tetragonal MgSc4Zn [#123] by r2SCAN => ρλ along the worst axis 107 ×10⁻¹⁶ Ω m²
MgPtIn4 [Cmcm] by r2SCAN => imaginary part of the interband dielectric function at 0.5 eV 90, imaginary part of the interband dielectric function at 0.75 eV 76, imaginary part of the interband dielectric function at 1 eV 53, imaginary part of the interband dielectric function at 1.25 eV 45, imaginary part of the interband dielectric function at 1.5 eV 39, imaginary part of the interband dielectric function at 2 eV 31